| formula | system | theory | remark | result |
|---|---|---|---|---|
| InGaZnO4 in the amorphous state | O atom (neighbours Ga at 1.84 Å (which has 4 O), In at 2.09 Å (5 O), In at 2.13 Å (4 O); 2.38 Å from the defect) at an O vacancy (charge +1; the missing O was bonded to 2 In, 1 Ga and 1 Zn; nearest metals In at 1.8 Å, In at 2.1 Å, Ga at 2.1 Å, Zn at 2.7 Å and In at 3.1 Å) | HSE06 on r²SCAN geometries | not checked against measurements; a learned potential made the glass | isotropic ¹⁷O hyperfine constant a_iso -70.0 MHz; oxygen-17 principal hyperfine parameter A of smallest magnitude -54.0 MHz; ¹⁷O hyperfine principal value (intermediate in magnitude) -54.0 MHz; principal value of A(¹⁷O) with the largest magnitude -101 MHz |
| gas-phase ion-pair formation e⁻ + CoCp(CO)(PH3) → CoCp(CO)⁻ + PH3⁺ + e⁻ | - | PBE0-D3(BJ)//ωB97X-D3(BJ) | not checked against measurements; the double hybrid and the other functionals disagree | thermochemical threshold at 0 K 9.73 eV |